Computed values

Formula; Case; Theory; Remark; Result
LaAlO3 (amorphous); reaction La-O + HCl → La-Cl + H-O of one molecule with one La-O bond, one 2.28 Å La–O bond, chosen for its low transition state, attacked La coordinated to 6 O, leaving O coordinated to 3 La, angles 103° and 114° to the bond, before the molecule is introduced; r2SCAN+rVV10; a learned potential made the glass; "Bader charge of the attacked La 2.12 e; Bader charge of the leaving O -1.34 e"
amorphous La2Si2O7; reaction La-O + HCl → La-Cl + H-O of one molecule with one La-O bond, at one 2.46 Å bond picked as typical, with the attacked La bonded to 6 O, and the leaving O to 1 Si and 2 La at angles of 120° and 132° to the bond, in the product; r2SCAN+rVV10; "a learned potential made the glass; other bonds change too; the molecule falls apart with no barrier"; "Bader charge of the attacked La 2.24 e; Bader charge of the leaving O -1.47 e; Bader charge of the molecule's Cl -0.72 e; Bader charge of the transferred H 0.64 e"
La2Hf2O7 (amorphous); reaction La-O + HF → La-F + H-O of one molecule with one La-O bond, one bond picked for a low TS: La–O = 2.39 Å, attacked La CN 8 (O), leaving O with 1 Hf and 2 La, angles to bond 100° and 115°, in the product; r2SCAN+rVV10; "a learned potential made the glass; other bonds change too; the molecule falls apart with no barrier; the attacked bond doesn't fully break"; "Bader charge of the attacked La 2.16 e; Bader charge of the leaving O -1.38 e; Bader charge of the molecule's F -0.83 e; Bader charge of the transferred H 0.65 e"